Computed values

With r2SCAN with HSE06 band edges, we obtain for a substitutional As impurity at the Al site (AsAl) in ordered In0.125Al0.875N (Cm) (ordered compound, not a random alloy, Wyckoff site 2a, 4 × N at d_avg = 1.91 Å) a zero-phonon line (ZPL) for hole capture at q = 0 of 2.69 eV, a structural relaxation energy after a defect of charge 0 captures a hole of 1.15 eV, an average phonon energy for hole capture in charge state 0 of 55 meV, a lower bound on the HR factor for hole capture at charge 0 of 20.8, a classical activation energy for non-radiative capture of a hole by the defect with charge 0 of 0.51 eV and a PL band width W(300 K) for hole capture by the 0 state of 0.67 eV.